* tetragonal SrTiO3 (space group I4/mcm, #140), point defect Rh_{Ti}, charge +1, spin 1, about C1 symmetry, nucleus: Sr with 12 O at 2.66 to 2.86 Å, 3.38 Å from the atom with the most spin: r2SCAN on HSE06 geometries (remark: some of the distortion may be the host's own) ⁸⁷Sr quadrupolar coupling constant CQ 6.51 MHz, spin-up minus spin-down electron count in the atom's Voronoi cell 0.002 electrons